First-principles data

| compound | system | theory | remark | result |
|---|---|---|---|---|
| amorphous HfO2 surface bearing 6.7 OH groups per nm² | reaction O-H* + SiMe2(C2H4CF3)(NMe2) → O-SiMe2(C2H4CF3)* + HNMe2 (SiMe2(C2H4CF3)(NMe2) = (dimethylamino)dimethyl(3,3,3-trifluoropropyl)silane), 1.19 nm² periodic slab model | HSE06-D3(BJ)//r2SCAN+rVV10 | not checked against measurements; one patch of a glass that a learned potential made | reaction energy from the separated reactants to the separated products -1.41 eV |
| methyl-terminated amorphous SiO2 with residual OH (2.8 Si-CH3 and 1.4 OH per nm²), a model of SiOCH | reaction O-H* + Ir(MeCp)(chd) → O-Ir(MeCp)(chd·H)* (Ir(MeCp)(chd) = (1,3-cyclohexadiene)(methylcyclopentadienyl)iridium), lateral cell area 1.45 nm², under 10 Pa of gas | transition-state theory on r2SCAN+rVV10 | this method missed its lab check on sticking probabilities; one patch of a glass that a learned potential made; the product can fall back, so it assumes a further step that takes 1 s; the slab may have a lower form | log10 of the net turnover frequency in s⁻¹ at 150 °C, neglecting competing reactions -10.6; log10 of the net turnover frequency in s⁻¹ at 250 °C, neglecting competing reactions -11.2; log10 of the net turnover frequency in s⁻¹ at 350 °C, neglecting competing reactions -12.0; log10 of the net turnover frequency in s⁻¹ at 450 °C, neglecting competing reactions -12.5 |
| bare tungsten(110) | MoO2Cl2 adsorbed on a full inhibitor layer of aniline (bound by aniline → C6H6N* + ½ H2; 2.7 per nm²), lateral cell area 1.48 nm², under 10 Pa of gas | transition-state theory on rev-vdW-DF2//r2SCAN+rVV10 | not checked against measurements; with estimated vibrations | log10(equilibrium coverage) of the molecularly adsorbed species at 400 °C, as a fraction of sites and with reactions neglected 0.0 |
| bare Ru(0001) | reaction [C8H17S]* + Ru(EtCp)2 → EtCp* + [C8H17S]Ru(EtCp) (Ru(EtCp)2 = bis(ethylcyclopentadienyl)ruthenium) at a full inhibitor layer of 1-octanethiol (bound by OctSH → C8H17S* + ½ H2; 5.7 per nm²), 1.57 nm² cell, gas at 10 Pa | transition-state theory on rev-vdW-DF2//r2SCAN+rVV10 | not checked against measurements; an inhibitor lifts off the surface, over an unknown barrier; from a constrained structure, not a true saddle; the final products' energy is unknown; with estimated vibrations | log10 of the net turnover frequency in s⁻¹ at 150 °C, neglecting competing reactions -93.7; log10 of the net turnover frequency in s⁻¹ at 250 °C, neglecting competing reactions -76.1; log10 of the net turnover frequency in s⁻¹ at 350 °C, neglecting competing reactions -64.1 |
| bare TiN(100) | reaction Ru(chd)(CO)3 → C9H7O3Ru* + H* (by C-H scission, on the surface's metal atoms; Ru(chd)(CO)3 = tricarbonyl(1,3-cyclohexadiene)ruthenium) at a full inhibitor layer of ethanol (bound by EtOH → C2H5O* + ½ H2; 6.7 per nm²), 1.78 nm² cell, gas at 10 Pa | transition-state theory on rev-vdW-DF2//r2SCAN+rVV10 | not checked against measurements; from a constrained structure, not a true saddle; its electronic state is in doubt; with estimated vibrations | activation energy of the reaction from the adsorbed state, from the local Arrhenius slope at 250 °C 3.52 eV; base-10 logarithm of the unimolecular rate constant from the adsorbed state in s⁻¹ at 250 °C -21.6 |
| bare copper(111) | tricarbonyl(1,3-cyclohexadiene)ruthenium adsorbed on a full inhibitor layer of acetylacetone (enol) (bound by Hacac → C5H7O2* + ½ H2; 2.7 per nm²), 1.48 nm² periodic slab model | r2SCAN+rVV10 | not checked against measurements; the inhibitors move aside, over an unknown barrier | adsorption energy of the intact molecule, negative when bound -0.35 eV |